Calculated properties

Within PBEsol ΔSCF on r²SCAN geometries, a Cd-on-Si substitution (Cd(Si)) in zincblende SiGe (F-43m, cubic) (an ordered alloy, charge -2, atom: Si with 4 Ge at 2.37 to 2.41 Å, 3.9 Å from the defect) (remark: such values missed their lab check; one k-point can split like atoms by about 0.3 eV; the frozen core may make Si's shifts 10 to 20% too large) is found to have a core-level Si 2p binding-energy shift (relative to the perfect crystal) of -0.54 eV. The Si-vacancy pair (Si(Al)–V(O)) in α-aluminum oxide (charge +1, atom: Si with 5 O at 1.80 to 2.02 Å, part of the defect) was studied in PBEsol ΔSCF on r²SCAN geometries (remark: such values missed their lab check; the frozen core may make Si's shifts 10 to 20% too large), where its core-level Si 2p binding-energy shift (relative to Si on Al's site at charge +1) equals -1.16 eV. Within PBEsol ΔSCF on HSE06 geometries, a Si atom (bonded to 3 O at 1.58 to 1.62 Å and 1 F at 1.63 Å; bonded to the added F; 1.4 Å into the amorphous SiO2 from the interface) at an O vacancy with added F (charge +1; 0.1 Å into the amorphous HfO2 from the interface) in a stack of all-amorphous HfO2-on-SiO2 stack (remark: atoms' shifts narrowly missed their lab check; one small model of the interface; the frozen core made Si's shifts 12% too large in test molecules) is found to have a core-level Si 2p binding-energy shift (relative to the same atom without the defect) of 1.56 eV, an initial-state part of the Si 2p shift (relative to the same atom without the defect) of 1.35 eV and a final-state (screening) part of the Si 2p shift (relative to the same atom without the defect) of 0.21 eV. Within r²SCAN ΔSCF on HSE06 geometries, a Si atom (bonded to 3 N at 1.80 to 2.12 Å; 3.4 Å from the defect's centre; 6.3 Å into the amorphous Si3N4 from the interface) at an N vacancy (charge -2; spin moment 1 μB; 4.6 Å into the amorphous Si3N4 from the interface) in a stack of SiO2 on the Si3N4 substrate (remark: atoms' shifts narrowly missed their lab check; one small model of the interface; the mean of any spin-split line; atoms move off their sites; the frozen core made Si's shifts 12% too large in test molecules) is found to have a core-level Si 2p binding-energy shift (relative to the mean line inside the amorphous Si3N4 without the defect) of -2.60 eV. A Si atom (bonded to 1 F at 1.58 Å and 3 O at 1.60 to 1.62 Å; bonded to the added F; 3.2 Å into the amorphous SiO2 from the interface) at a Si dangling bond (backed by three O) with added F (charge 0; 2.9 Å into the amorphous SiO2 from the interface) in a stack of Si(001)–SiO2 interface was studied in PBEsol ΔSCF on HSE06 geometries (remark: atoms' shifts narrowly missed their lab check; one small model of the interface; the frozen core made Si's shifts 12% too large in test molecules; includes this model's interface dipole), where its core-level Si 2p binding-energy shift (relative to the mean line inside the Si without the defect) equals 4.05 eV, its initial-state part of the Si 2p shift (relative to the mean line inside the Si without the defect) equals 1.71 eV and its final-state (screening) part of the Si 2p shift (relative to the mean line inside the Si without the defect) equals 2.34 eV. A Si atom (bonded to 4 Si at 2.32 to 2.38 Å; 1.8 Å into the Si from the Si/SiO2 interface at the channel's lower face) in a stack of HfO2/SiO2 on Si(001) was studied in PBEsol ΔSCF on HSE06 geometries (remark: atoms' shifts narrowly missed their lab check; one small model of the interface; the frozen core made Si's shifts 12% too large in test molecules), where its core-level Si 2p binding-energy shift (relative to the mean line inside the Si) equals -0.17 eV, its initial-state part of the Si 2p shift (relative to the mean line inside the Si) equals -0.27 eV and its final-state (screening) part of the Si 2p shift (relative to the mean line inside the Si) equals 0.10 eV. A Si atom (bonded to 4 O at 1.61 to 1.64 Å; 2.8 Å from the defect's centre; 5.1 Å into the amorphous SiO2 from the interface) at an O vacancy (charge +2; 4.0 Å into the amorphous SiO2 from the interface) in a stack of SiO2 on 4H-SiC(11-20) was studied in r²SCAN ΔSCF on HSE06 geometries (remark: atoms' shifts narrowly missed their lab check; one small model of the interface; the frozen core made Si's shifts 12% too large in test molecules; includes this model's interface dipole), where its core-level Si 2p binding-energy shift (relative to the mean line inside the 4H-SiC without the defect) equals 3.73 eV. A Si atom (bonded to 3 Si at 2.36 to 2.62 Å and 1 Ge at 2.41 Å; 2.2 Å from the defect's centre; 3.3 Å into the Si0.75Ge0.25 from the interface) at a Si vacancy (charge -2; 4.8 Å into the Si0.75Ge0.25 from the interface) in a stack of SiO2 on Si0.75Ge0.25(001) strained to Si was studied in HSE06 ΔSCF (remark: atoms' shifts narrowly missed their lab check; one small model of the interface; the alloy is an ordered stand-in; the frozen core made Si's shifts 12% too large in test molecules), where its core-level Si 2p binding-energy shift (relative to the same atom without the defect) equals -1.06 eV.